First-principles data

rhombohedral YOF, Er-for-Y substitution
functional: HSE
remark: the carriers may be the host's own; a charge may not be stable; the host's gap may be too narrow; 4f levels left out
transition level above valence band (0/-1): 6.32 eV
transition level below conduction band (0/-1): 0.32 eV